Relaxed structures from a DFT study of As on Al's site at the As core of the 90° Shockley partial in AlAs (F-43m)

They can include metastable forms and reference structures, such as a clean host or a free molecule. Learned potentials proposed many of the starting structures, and made any amorphous part.

The defect in the dipole's cell (Al287As289, charge -2), relaxed in r2SCAN:
576
Lattice="19.6482 -19.728 0.0167 22.0094 19.728 -0.0284 0 0 16.0645" pbc="T T T"
As 20.421 -16.859 0.029
Al 22.719 -16.031 0.025
As 15.662 -13.572 0.021
As 22.62 -13.571 0.014
Al 17.987 -12.747 0.02
As 10.985 -10.254 0.03
As 17.969 -10.278 0.013
Al 20.292 -9.457 0.008
Al 13.321 -9.422 0.007
As 20.335 -6.994 0.004
Al 29.498 -6.277 -0.001
Al 8.609 -6.119 0.026
Al 15.718 -6.145 0.002
As 8.518 -3.663 0.028
Al 3.808 -2.862 0.024
Al 18.218 -2.869 -0.002
As 31.332 -0.463 0.028
Al 1.094 0.412 0.036
Al 7.93 0.403 0.046
As 35.407 2.819 -0.009
As 21.204 2.87 -0.011
Al 23.538 3.703 -0.011
Al 37.739 3.68 -0.005
Al 16.691 3.756 -0.005
As 16.755 6.198 0.002
As 23.643 6.166 -0.005
Al 19.054 6.997 -0.004
Al 25.978 6.98 0.001
Al 32.979 6.979 0.015
As 19.067 9.448 0.007
As 26.002 9.449 0.002
Al 14.447 10.226 0.019
Al 21.367 10.28 -0.001
Al 28.327 10.286 0.018
As 21.32 12.739 0.003
As 28.297 12.753 0.004
Al 16.702 13.487 0.05
Al 23.626 13.566 -0.001
As 23.508 16.025 -0.004
Al 18.846 16.842 0.027
As 36.254 -3.803 0.123
Al 31.752 -2.891 0.081
As 3.434 -0.416 0.086
As 38.159 -0.429 0.054
Al 35.777 0.345 0.077
Al 30.613 3.638 0.072
As 30.641 6.138 0.06
As 14.412 12.668 0.057
Al 13.982 0.614 0.251
Al 11.656 0.605 1.363
As 12.261 -3.572 1.864
As 29.007 -0.57 1.93
Al 24.393 0.412 1.932
As 10.969 2.931 1.923
As 16.952 -16.843 2.031
Al 19.265 -16.02 2.033
As 19.164 -13.561 2.026
As 26.062 -13.528 1.993
Al 14.489 -12.741 2.032
Al 21.474 -12.744 2.02
As 14.482 -10.26 2.022
As 21.441 -10.285 2.014
As 28.335 -10.281 1.991
Al 23.748 -9.46 2.01
Al 30.653 -9.521 2.002
Al 9.826 -9.393 2.043
Al 16.816 -9.439 2.023
As 30.636 -7.093 1.999
As 16.859 -6.971 2.024
As 23.774 -7.008 2.004
As 9.841 -6.898 2.032
Al 19.198 -6.157 2.015
Al 26.084 -6.207 1.995
Al 12.192 -6.056 1.959
As 26.171 -3.761 1.983
As 5.028 -3.665 2.04
As 19.336 -3.696 2.017
Al 21.68 -2.862 1.999
Al 28.467 -2.938 1.969
Al 14.707 -2.815 1.987
As 22.032 -0.414 1.988
Al 17.555 0.407 2.029
Al 39.328 0.43 2.014
As 4.221 2.87 2.012
As 17.772 2.868 2.003
As 24.701 2.869 1.988
Al 34.236 3.634 2.031
Al 20.077 3.699 2.002
Al 27.078 3.661 1.988
Al 6.485 3.753 1.971
Al 13.235 3.793 1.969
As 27.147 6.143 2.005
As 34.174 6.125 2.012
As 13.295 6.228 2
As 20.182 6.159 2.004
Al 8.712 7.009 1.956
Al 15.602 6.992 2.008
Al 22.493 6.994 2.002
As 15.607 9.435 2.022
As 22.523 9.458 2.007
As 29.511 9.464 2.031
Al 17.908 10.242 2.02
Al 24.841 10.288 2.008
As 17.872 12.688 2.038
As 24.809 12.754 2.009
Al 20.152 13.549 2.014
Al 27.128 13.599 2.013
As 20.037 16.006 2.014
Al 22.32 16.848 2.005
As 21.998 19.303 2.01
Al 32.899 -6.215 2.064
As 32.812 -3.761 2.121
Al 35.053 -2.871 2.077
Al 7.355 -2.788 2.069
As 15.278 -0.421 2.064
As 34.582 -0.437 2.107
Al 4.64 0.424 2.068
As 31.883 2.782 2.084
Al 29.49 6.975 2.056
As 7.022 -0.34 2.187
Al 32.024 0.294 2.232
As 11.799 -0.386 3.681
Al 27.807 0.36 3.806
Al 11.203 -2.757 3.934
As 20.429 -16.851 4.042
Al 22.732 -16.026 4.039
As 22.625 -13.569 4.029
As 15.688 -13.547 4.039
Al 18.008 -12.731 4.036
Al 24.924 -12.745 4.018
As 10.99 -10.272 4.043
As 17.983 -10.268 4.028
As 24.883 -10.294 4.014
Al 20.303 -9.451 4.023
Al 27.188 -9.497 4.003
Al 13.314 -9.398 4.023
As 27.186 -7.061 4.004
As 20.346 -6.991 4.019
As 13.337 -6.906 4.001
Al 29.502 -6.333 4.009
Al 22.663 -6.16 4.011
Al 15.698 -6.121 4.03
Al 8.683 -6.001 4.043
As 29.491 -3.926 3.969
As 15.806 -3.654 4.038
As 22.796 -3.703 4.006
As 36.261 -3.741 4.034
As 8.714 -3.484 4.048
Al 3.789 -2.867 4.039
Al 18.192 -2.852 4.022
Al 25.121 -2.877 3.986
As 3.445 -0.415 4.034
As 25.463 -0.428 3.957
As 38.23 -0.414 4.017
Al 1.123 0.423 4.025
Al 14.097 0.391 4.038
Al 20.93 0.416 4.023
Al 35.892 0.429 3.965
As 28.251 2.808 3.993
As 14.325 2.863 3.962
As 21.215 2.871 4.006
As 35.486 2.879 4.039
As 7.562 3.014 4.005
Al 16.624 3.686 4.001
Al 23.548 3.703 3.992
Al 37.803 3.717 4.021
Al 9.865 3.784 3.953
As 16.722 6.146 4.012
As 9.858 6.229 3.959
As 23.653 6.171 4.005
Al 12.157 7.018 4.003
Al 19.028 6.965 4.011
Al 25.985 6.996 4.003
Al 32.993 6.958 4.023
As 19.056 9.42 4.02
As 12.15 9.453 4.008
As 26.024 9.473 4.012
Al 14.454 10.248 4.021
Al 21.355 10.267 4.014
Al 28.352 10.332 4.024
As 14.422 12.693 4.037
As 21.315 12.726 4.018
As 28.357 12.82 4.016
Al 16.705 13.531 4.024
Al 23.619 13.559 4.015
As 23.498 16.017 4.013
Al 18.875 16.855 4.013
As 18.585 -0.411 4.079
Al 30.68 3.551 4.086
As 30.665 6.067 4.057
Al 31.709 -3.04 4.199
Al 8.046 0.615 4.278
As 31.345 -0.618 4.668
Al 10.368 0.604 5.386
As 29 -0.591 5.715
As 10.98 2.937 5.939
As 19.169 -13.558 6.047
As 26.061 -13.525 6.041
Al 14.511 -12.721 6.045
Al 21.481 -12.74 6.04
As 21.448 -10.279 6.033
As 28.34 -10.278 6.013
As 14.491 -10.247 6.029
Al 23.756 -9.451 6.021
Al 30.65 -9.499 6.035
Al 9.828 -9.401 6.047
Al 16.825 -9.437 6.034
As 30.647 -7.065 6.039
As 16.87 -6.974 6.026
As 23.787 -6.996 6.02
As 9.839 -6.905 6.046
Al 19.206 -6.158 6.025
Al 26.1 -6.197 6.012
Al 12.188 -6.057 6.029
As 5.005 -3.69 6.037
As 19.348 -3.7 6.019
As 26.195 -3.744 6.002
As 12.249 -3.569 6.029
Al 28.517 -3.005 5.964
Al 21.69 -2.864 6.014
Al 35.144 -2.928 6.047
Al 7.32 -2.802 6.04
As 34.911 -0.46 5.994
As 22.063 -0.418 6.016
Al 24.394 0.431 5.973
Al 39.357 0.431 6.015
As 4.209 2.878 6.04
As 17.745 2.865 6.014
As 24.699 2.884 6
Al 13.268 3.727 5.979
Al 20.064 3.687 6.007
Al 27.066 3.685 5.972
Al 6.484 3.754 6.038
As 20.176 6.148 6.015
As 13.291 6.179 5.996
As 27.142 6.158 6.01
As 34.198 6.162 6.038
Al 8.715 7.006 5.979
Al 15.591 6.983 6.016
Al 22.487 6.985 6.009
Al 29.49 6.97 6.031
As 15.601 9.433 6.025
As 22.518 9.448 6.019
As 29.511 9.46 6.026
Al 17.904 10.245 6.019
Al 24.835 10.277 6.017
As 17.867 12.696 6.017
As 24.8 12.74 6.019
Al 20.154 13.551 6.024
Al 27.115 13.585 6.014
As 20.039 16.011 6.019
Al 22.327 16.854 6.023
As 22.046 19.316 6.024
As 16.966 -16.843 6.065
Al 19.279 -16.02 6.058
Al 32.947 -6.28 6.087
As 32.918 -3.845 6.148
Al 14.666 -2.793 6.064
As 6.75 -0.404 6.112
Al 4.476 0.416 6.081
Al 17.385 0.417 6.07
As 31.966 2.805 6.147
Al 34.293 3.69 6.064
As 14.998 -0.348 6.186
Al 32.66 0.418 6.443
As 10.219 -0.402 7.687
Al 10.836 -2.781 7.943
As 25.593 -0.413 7.93
Al 27.994 0.417 7.853
As 22.631 -13.559 8.05
Al 24.921 -12.699 8.036
As 17.978 -10.267 8.047
As 24.898 -10.249 8.031
Al 27.21 -9.452 8.019
Al 13.322 -9.425 8.042
Al 20.302 -9.447 8.041
As 20.346 -6.984 8.037
As 27.234 -6.998 8.024
As 13.367 -6.949 8.015
Al 22.669 -6.155 8.028
Al 29.546 -6.21 8.038
Al 15.718 -6.145 8.036
As 36.288 -3.803 8.033
As 15.855 -3.689 8.029
As 22.812 -3.693 8.022
As 29.615 -3.745 8.025
Al 18.217 -2.867 8.029
Al 25.144 -2.858 8.003
As 18.596 -0.425 8.021
As 38.29 -0.435 8.034
Al 20.922 0.42 8.004
Al 35.982 0.393 7.986
As 7.625 2.879 8.019
As 21.202 2.874 8.016
As 28.254 2.864 7.977
As 14.406 3.012 8.012
Al 23.535 3.708 8.003
Al 9.881 3.765 7.954
Al 16.689 3.76 8.024
As 30.651 6.13 8.047
As 9.853 6.208 7.982
As 16.753 6.203 8.026
As 23.638 6.17 8.02
Al 12.16 6.981 8.006
Al 19.054 6.996 8.023
Al 25.971 6.984 8.018
Al 32.991 6.972 8.045
As 12.155 9.419 8.014
As 19.068 9.445 8.025
As 25.999 9.453 8.027
Al 14.458 10.215 8.045
Al 21.368 10.278 8.029
Al 28.321 10.297 8.025
As 21.323 12.736 8.032
As 28.293 12.761 8.026
Al 16.723 13.479 8.03
Al 23.63 13.564 8.031
As 23.514 16.023 8.03
Al 18.89 16.828 8.036
As 20.429 -16.852 8.073
Al 22.727 -16.022 8.064
As 15.677 -13.554 8.061
Al 18.002 -12.733 8.056
As 10.988 -10.261 8.062
Al 8.607 -6.116 8.055
As 8.515 -3.661 8.06
Al 3.813 -2.862 8.06
As 3.453 -0.414 8.129
Al 1.123 0.421 8.089
Al 7.927 0.404 8.082
As 35.474 2.833 8.079
Al 30.649 3.642 8.085
Al 37.794 3.707 8.054
As 14.433 12.657 8.081
Al 31.933 -3.013 8.221
Al 13.981 0.613 8.283
As 32.505 -0.61 8.741
Al 11.656 0.604 9.394
As 12.261 -3.569 9.895
As 34.771 -0.631 9.862
As 28.866 -0.462 9.935
As 26.063 -13.526 10.027
As 21.45 -10.277 10.047
As 28.335 -10.279 10.024
Al 30.65 -9.524 10.033
Al 23.758 -9.446 10.042
As 30.642 -7.093 10.034
As 23.794 -6.989 10.036
Al 19.196 -6.159 10.045
Al 26.106 -6.176 10.029
Al 12.192 -6.053 9.991
As 19.338 -3.696 10.045
As 26.215 -3.715 10.019
Al 21.682 -2.859 10.024
Al 28.531 -2.923 10.032
Al 14.707 -2.813 10.019
As 22.045 -0.41 10.009
Al 24.407 0.424 9.952
As 10.969 2.929 9.954
As 17.773 2.873 10.032
As 24.692 2.878 10.003
Al 20.079 3.703 10.032
Al 27.056 3.68 10.007
Al 6.486 3.754 10.005
Al 13.236 3.79 10
As 13.297 6.223 10.03
As 20.181 6.164 10.036
As 27.14 6.156 10.021
Al 8.712 7.009 9.989
Al 15.604 6.984 10.039
Al 22.495 6.994 10.035
Al 29.471 7.016 10.036
As 22.521 9.458 10.041
As 29.503 9.493 10.033
Al 17.913 10.23 10.038
Al 24.841 10.284 10.041
As 17.877 12.674 10.036
As 24.806 12.751 10.045
Al 20.157 13.539 10.044
Al 27.126 13.596 10.045
As 20.042 15.997 10.044
Al 22.324 16.845 10.039
As 16.96 -16.849 10.09
Al 19.273 -16.02 10.081
As 19.166 -13.56 10.063
Al 14.469 -12.765 10.07
Al 21.478 -12.738 10.056
As 14.472 -10.277 10.057
Al 9.826 -9.385 10.068
Al 16.809 -9.449 10.056
As 16.857 -6.977 10.056
As 9.841 -6.892 10.06
Al 32.939 -6.324 10.133
As 5.026 -3.668 10.077
Al 35.157 -3.066 10.058
Al 7.353 -2.79 10.104
As 15.28 -0.419 10.094
Al 4.641 0.424 10.116
Al 17.557 0.411 10.059
Al 39.33 0.426 10.057
As 4.224 2.87 10.05
Al 34.185 3.572 10.084
As 34.145 6.081 10.053
As 15.61 9.425 10.053
As 22 19.301 10.05
As 32.903 -3.896 10.245
As 7.022 -0.341 10.225
As 31.739 2.842 10.162
Al 31.099 0.465 10.42
As 11.8 -0.385 11.712
Al 27.746 0.407 11.923
As 24.885 -10.29 12.047
Al 27.19 -9.489 12.035
As 20.34 -6.999 12.047
As 27.192 -7.047 12.037
As 13.338 -6.902 12.031
Al 29.509 -6.316 12.042
Al 22.657 -6.163 12.04
As 29.53 -3.892 12.026
As 22.789 -3.704 12.03
Al 25.11 -2.874 12.02
Al 11.204 -2.756 11.966
As 25.426 -0.42 12.001
As 38.12 -0.443 11.992
Al 35.723 0.346 12.048
Al 20.937 0.418 12.05
As 14.328 2.863 11.995
As 21.218 2.873 12.036
As 28.186 2.851 12.033
As 7.564 3.009 12.038
Al 16.627 3.686 12.034
Al 23.552 3.702 12.03
Al 9.865 3.778 11.984
As 16.724 6.145 12.047
As 9.856 6.221 11.989
As 23.657 6.169 12.038
Al 12.155 7.004 12.033
Al 19.028 6.97 12.046
Al 25.992 6.989 12.043
As 12.147 9.436 12.036
As 26.025 9.468 12.046
As 28.358 12.815 12.048
Al 18.873 16.832 12.046
As 20.434 -16.856 12.084
Al 22.734 -16.027 12.076
As 15.656 -13.588 12.074
As 22.624 -13.57 12.062
Al 17.983 -12.756 12.068
Al 24.923 -12.743 12.05
As 10.988 -10.255 12.071
As 17.97 -10.288 12.06
Al 20.293 -9.462 12.054
Al 13.313 -9.394 12.055
Al 15.699 -6.12 12.061
Al 8.682 -6.001 12.074
As 36.303 -3.852 12.06
As 15.807 -3.653 12.068
As 8.714 -3.485 12.081
Al 3.783 -2.872 12.078
Al 18.193 -2.851 12.05
As 3.428 -0.421 12.076
As 18.59 -0.409 12.105
Al 1.098 0.414 12.079
Al 14.099 0.391 12.07
As 35.393 2.805 12.1
Al 30.547 3.749 12.127
Al 37.738 3.666 12.061
As 30.614 6.212 12.056
Al 32.978 6.98 12.055
As 19.05 9.428 12.056
Al 14.459 10.2 12.07
Al 21.353 10.266 12.052
Al 28.353 10.327 12.055
As 14.437 12.629 12.111
As 21.307 12.727 12.059
Al 16.727 13.444 12.05
Al 23.614 13.556 12.052
As 23.488 16.015 12.055
Al 31.768 -3.027 12.251
Al 8.048 0.611 12.314
As 31.24 -0.584 12.675
Al 10.37 0.602 13.42
As 28.879 -0.616 13.828
As 28.332 -10.291 14.042
As 23.766 -7.011 14.049
Al 26.077 -6.214 14.044
As 26.146 -3.765 14.033
As 19.341 -3.705 14.047
Al 28.461 -3.04 14.022
Al 21.682 -2.868 14.044
As 22.05 -0.423 14.05
Al 24.378 0.426 14.04
As 10.981 2.935 13.972
As 17.75 2.865 14.047
As 24.687 2.879 14.046
Al 13.27 3.724 14.012
Al 20.069 3.687 14.042
As 13.291 6.175 14.03
Al 8.711 6.997 14.008
Al 22.493 6.982 14.047
As 16.936 -16.87 14.088
Al 19.254 -16.039 14.085
As 19.151 -13.576 14.077
As 26.057 -13.532 14.072
Al 21.465 -12.753 14.07
Al 14.486 -12.732 14.078
As 14.484 -10.254 14.059
As 21.434 -10.292 14.063
Al 23.742 -9.464 14.051
Al 30.643 -9.519 14.059
Al 9.826 -9.393 14.082
Al 16.817 -9.444 14.066
As 30.629 -7.092 14.063
As 16.866 -6.98 14.056
As 9.84 -6.899 14.078
Al 32.919 -6.291 14.124
Al 19.201 -6.163 14.055
Al 12.189 -6.054 14.06
As 5.005 -3.699 14.072
As 12.252 -3.567 14.06
Al 35.204 -3.122 14.107
Al 7.319 -2.806 14.073
Al 14.668 -2.791 14.096
As 35.006 -0.738 14.083
As 6.748 -0.408 14.145
Al 4.474 0.412 14.113
Al 17.39 0.417 14.101
Al 39.222 0.392 14.058
As 4.212 2.872 14.072
As 31.738 3 14.099
Al 6.485 3.75 14.07
Al 27.053 3.676 14.062
Al 34.12 3.684 14.085
As 20.178 6.151 14.05
As 27.143 6.152 14.059
As 34.171 6.164 14.064
Al 15.594 6.971 14.057
Al 29.481 6.992 14.1
As 15.604 9.417 14.079
As 22.52 9.446 14.054
As 29.506 9.477 14.072
Al 17.902 10.244 14.069
Al 24.838 10.272 14.054
As 17.857 12.695 14.089
As 24.799 12.736 14.054
Al 20.141 13.554 14.067
Al 27.117 13.574 14.052
As 20.013 16.016 14.074
Al 22.303 16.855 14.062
As 21.957 19.311 14.054
As 32.907 -3.861 14.207
As 15.001 -0.346 14.218
As 32.751 0.47 14.257
As 10.222 -0.403 15.72
Al 27.189 -9.485 16.049
As 13.367 -6.947 16.046
As 29.525 -3.859 16.045
Al 25.113 -2.865 16.046
Al 10.838 -2.782 15.975
As 25.562 -0.429 15.991
Al 28.004 0.33 16.002
Al 20.918 0.417 16.042
As 28.241 2.808 16.049
As 14.406 3.013 16.047
Al 9.882 3.764 15.986
As 9.852 6.206 16.013
Al 12.159 6.979 16.038
As 12.149 9.416 16.045
Al 24.91 -12.715 16.066
As 24.879 -10.272 16.062
As 27.191 -7.046 16.052
Al 22.656 -6.166 16.061
As 15.855 -3.689 16.061
As 22.788 -3.705 16.054
As 18.593 -0.428 16.055
As 7.626 2.877 16.051
